r2SCAN meta-GGA run on cadmium-doped wurtzite ZnO (8.33% of cation sites), (0001) film at 0% biaxial strain, one quasi-random Zn44Cd4O48 cell (remark: not checked against measurements) finished: electromechanical coupling kt² = 8.5 %
DD-PBE0 on HSE06 geometries run on baddeleyite-type hafnium dioxide, S_O–H_i, charge 0, spin 1/2, on the O site with 3 Hf at a mean 2.08 Å, about C1 symmetry, nucleus: Hf with 1 H at 1.98 Å, 6 O at 2.05 to 2.39 Å and 1 S at 2.39 Å, 1.98 Å from the atom with the most spin (remark: this charge is never the stable one; the isotropic part lacks core polarization) finished: isotropic ¹⁷⁷Hf hyperfine coupling a = -17.4 MHz, axial ¹⁷⁷Hf hyperfine coupling b (A∥ = a + 2b) = 8.01 MHz
rev-vdW-DF2 run on interstitial O in the Pd(111) subsurface, the most weakly bound atom of an adsorbed layer of 10.1 O atoms/nm² (6 per cell), with the others left on the surface, most stable site up to 2.15 Å deep (remark: a host atom moved far off its site; metastable, as a structure with a displaced host atom lies lower) finished: height of O above the clean surface's top atoms = -0.49 Å, distance from O to the nearest Pd = 1.94 Å, distance from O to the nearest other O of the layer = 2.60 Å, Bader charge of O = -0.72 e
r2SCAN + one-dimensional multiphonon theory with HSE06 coupling run on diamond cubic elemental silicon [No. 227], Bi_Si–Se_Si, net spin 0 μB at charge +1 and 1 μB at charge 0 (remark: it has rearranged away from the named sites; from an extrapolated curve; other routes probably dominate; such values missed their lab check badly, and real capture can be far faster) finished: direct multiphonon capture cross-section at 300 K (electron capture at charge +1) = 3.1e-14 cm²
ωB97M-V//ωB97X-D3(BJ) run on the gas-phase dissociation Pd(OH)(dmap)⁺ → Pd(OH)⁺ + dmap, dmap: 1-dimethylamino-2-propoxo (remark: not checked against measurements; the double hybrid and the other functionals disagree; the ion is at best metastable) finished: dissociation energy at 0 K = 4.29 eV
rev-vdW-DF2//r2SCAN+rVV10 run on bare anatase TiO2(101), reaction Ti(acnac)2* + Hacnac(g) → Ti(acnac)3* + H* (on O) (acnac = 4-iminopent-2-en-2-olate) at a top Ti atom (originally bonded to 5 O), 1.55 nm² cell (remark: not checked against measurements; a state may be metastable; crowded by its periodic images) finished: reaction energy of the ligand's uptake = -0.66 eV
HSE06 on r2SCAN geometries run on cubic BN (F-43m) with a 3.12% Si fraction on the B sublattice (2.7×10²¹ cm⁻³), periodic array of neutral dopants, at the undoped r2SCAN lattice, no spin-orbit coupling (remark: not checked against measurements) finished: Fermi level above the conduction band edge (undoped host with as many electrons in jellium) = 0.790 eV
DD-r2SCAN run on boron nitride [No. 216], S_N–S_N, in its lowest form at each charge (remark: the pair may not be bound; not checked against measurements) finished: relaxation volume (charge +2, Fermi level at the valence band top) = 18.8 Å³, relaxation volume (charge +2, Fermi level at the conduction band bottom) = 20.0 Å³, slope of the formation energy with tensile biaxial strain in the (001) plane (charge +2, Fermi level at the valence band top, minimum over orientations) = -758 meV/%, slope of the formation energy with tensile biaxial strain in the (001) plane (charge +2, Fermi level at the valence band top, maximum over orientations) = -750 meV/%, slope of the formation energy with tensile strain under uniaxial stress along [110] (charge +2, Fermi level at the valence band top, minimum over orientations) = -394 meV/%, slope of the formation energy with tensile strain under uniaxial stress along [110] (charge +2, Fermi level at the valence band top, maximum over orientations) = -364 meV/%
LAK on r2SCAN geometries run on amorphous In-Ga-Zn oxide (In:Ga:Zn = 5:1:3), 8 Ga atoms, defect-free, quenched sample 6 (remark: such values missed their lab check; a learned potential made the glass) finished: mean size of the quadrupole coupling C_Q of ⁷¹Ga (over all) = 17.7 MHz, mean size of the quadrupole coupling C_Q of ⁷¹Ga (over the 4 bonded to 4 O) = 17.2 MHz, mean size of the quadrupole coupling C_Q of ⁷¹Ga (over the 3 bonded to 5 O) = 17.5 MHz
rev-vdW-DF2 run on bare (111)-oriented Rh, band of the symmetric Rh-O stretch of OH bonded to three Rh (one mode per cell) at the reacting site after the step H2O → OH* + H* (H2O dissociates at a bond to H), 1.0 nm² cell (remark: the product may have lower forms) finished: mean length of the stretching bonds = 2.145 Å
HSE06 hybrid DFT run on 3C-SiC [F-43m], Ni on Si's site, 3C polytype, charge -1, spin 3/2, about Td symmetry, nucleus: Ni with 4 C at 1.98 Å, part of the defect and with the most spin (remark: transition-metal guests' couplings missed their lab check; much of the isotropic part may be the PAW potential's error; the orbital term is left out, and may be large) finished: isotropic ⁶¹Ni hyperfine coupling a = 39.5 MHz
r2SCAN molecular dynamics run on low-quartz SiO2(0001) with 9.7 geminal silanol groups per square nanometre, one impact of a neutral 25 eV Ar atom, incident along the normal, on a line that passes 1.53 Å from O at the top and 1.77 Å from H 0.1 Å below the top, slab at 0 K (remark: one trajectory, not a mean) finished: greatest depth of the Ar (below the host's highest atom, negative above it) = 1.00 Å, closest approach of the projectile to any H atom = 1.81 Å, closest approach of the projectile to any O atom = 1.75 Å, closest approach of the projectile to any Si atom = 1.92 Å
HSE06 on r2SCAN+rVV10 geometries run on non-polar orthorhombic (Pbcn) HfO2 with Y on 6.25% of the cation sites and compensating vacancies on 1.56% of the O sites, with the dopants filling adjacent cation planes in turn, normal to the polar phase's c axis, stress-free, Hf30Y2O63 cell (remark: not checked against measurements) finished: calculated band gap (counting any defect levels) = 5.24 eV
ωB97X-D3(BJ) run on gaseous Nb(CH3S)Cl4 finished: dipole moment = 2.29 D
r2SCAN meta-GGA run on lead(II) selenide [No. 225], mode I cleavage on (100), cut between atomic planes 3.09 Å apart, with Pb and Se outermost on both sides (remark: on a k-mesh that may miss the band edges) finished: calculated band gap (at a rigid opening of 0.15 Å) = 1.04 eV, calculated band gap (at a rigid opening of 0.3 Å) = 1.03 eV, calculated band gap (at a rigid opening of 0.45 Å) = 1.03 eV, calculated band gap (at a rigid opening of 0.6 Å) = 1.02 eV, calculated band gap (at a rigid opening of 0.8 Å) = 1.02 eV, calculated band gap (at a rigid opening of 1.05 Å) = 1.01 eV
r2SCAN meta-GGA run on Si dangling bond (backed by two Si and one O) with added Cl near the interface of SiO2 on Si0.75Ge0.25(001) strained to Si, 0.8 Å into the Si0.75Ge0.25 from interface 2 (remark: one site in one model; the site was built around H, so may be tight; a lower structure may be missing; not checked against measurements) finished: binding energy (positive if bound) relative to a free Cl atom (charge 0 before and after) = 2.88 eV, binding energy (positive if bound) relative to a free Cl atom (Fermi level at the VBM of Si0.75Ge0.25) = 2.81 eV, binding energy (positive if bound) relative to a free Cl atom (Fermi level at mid-gap of Si0.75Ge0.25) = 2.88 eV, binding energy (positive if bound) relative to a free Cl atom (Fermi level at the CBM of Si0.75Ge0.25) = 2.88 eV
r2SCAN meta-GGA run on amorphous GaZnO_x (Ga/Zn = 2/1), Ga atom (bonded to 4 O; 3.62 Å from the defect) at an O vacancy (charge 0; the missing O was bonded to 2 Ga and 1 Zn; nearest metals Ga at 1.4 Å, Ga at 1.7 Å, Zn at 2.3 Å, Ga at 3.1 Å and Ga at 3.1 Å) (remark: not checked against measurements; a learned potential made the glass; with the core hole its sign may differ) finished: initial-state Ga 1s binding-energy shift (relative to its element's mean in the defect-free film) = -0.31 eV, initial-state Ga 1s binding-energy shift (relative to the same atom without the defect) = -0.17 eV
r2SCAN+rVV10//rev-vdW-DF2 run on Mo(NH3)(PF3)3/β-Mo2N(001) (mixed Mo/N termination) (remark: the same calculation in rev-vdW-DF2 missed its lab check; some starts fell apart, so it may be short-lived) finished: formation energy (against Mo(s), HF(g), PH3(g), NH3(g) and H2(g)) = -9.12 eV
HSE06 ΔSCF on r2SCAN+rVV10 geometries run on β-Si3N4 (0001) with surface densities of 6.0 nm⁻² for NH2 and 6.0 nm⁻² for NH, C atom (in a molecule with no bond to the surface; bonded to H, 2 C and Hf; one of 5 alike) of intact adsorbed HfCp(NMe2)3, coverage 0.67 per nm² (remark: not checked against measurements) finished: core-level C 1s binding-energy shift (relative to C bonded to H, 2 C and Hf in gaseous HfCp(NMe2)3) = -0.79 eV
LAK on r2SCAN geometries run on AlSb (F-43m) with Cd on 3.12% of the Al sites (5.4×10²⁰ cm⁻³), periodic array of neutral dopants, at the undoped r2SCAN+rVV10 lattice, no spin-orbit coupling (remark: not checked against measurements) finished: band velocity relative to the undoped band's (corrected for the array's band folding, at the Fermi surface) = 0.97, spectral weight kept by the unfolded band (at the Fermi surface) = 79 %, share of the band on Cd (at the Fermi surface) = 3.8 %, share of the band on the replaced atom before doping (at the Fermi surface) = 0.5 %
HSE06 hybrid DFT run on Ge vacancy near the interface between SiO2 and relaxed Si0.25Ge0.75(001), 9.0 Å into the Si0.25Ge0.75 from interface 2, at a site bonded to 3 Ge + 1 Si (remark: one site in one model; not converged with the cell's size; this method missed its lab check) finished: effective correlation energy U (charge -3) = 0.33 eV
r2SCAN meta-GGA run on molybdenum monophosphide [No. 187], free-standing (11-20) nanofilm (thickness 1.13 nm), 7 atomic layers, with 5.6 F atoms/nm² adsorbed in an ordered layer on the top face (remark: magnetic here, unlike the bulk, perhaps spuriously; functionals differ widely on its moments) finished: largest atomic magnetic moment = 1.38 μB, lowest atomic magnetic moment (negative if opposed to the largest) = -0.03 μB, net sum of the atomic magnetic moments (per 15-atom cell) = 1.65 μB
transition-state theory with Eckart tunneling on r2SCAN-D4//ωB97X-D3(BJ) run on the gas-phase oxidative addition CoCl2 + H2O → CoH(OH)Cl2 (remark: the same calculation in ωB97M-V missed its lab check on rates; needs a change of spin, so may be far slower; may be far slower at low pressure; a path in another spin may be far faster) finished: log10 of the rate constant in cm³ molecule⁻¹ s⁻¹ (100 °C, doublet path, high-pressure limit) = -36.6, log10 of the rate constant in cm³ molecule⁻¹ s⁻¹ (200 °C, doublet path, high-pressure limit) = -31.5, log10 of the rate constant in cm³ molecule⁻¹ s⁻¹ (300 °C, doublet path, high-pressure limit) = -28.0, log10 of the rate constant in cm³ molecule⁻¹ s⁻¹ (400 °C, doublet path, high-pressure limit) = -25.6
HSE06-D3(BJ)//r2SCAN+rVV10 run on bare wurtzite ZnO(10-10), etch step SF4(g) → F (on 2 Zn) + SF3 (on 1 O) (SF4 breaking its S-F bond), 1.34 nm² cell (remark: not checked against measurements; the adsorbed state is a chemically bound adduct; the path starts from an adduct) finished: adsorption energy before reaction (negative if bound) = -1.27 eV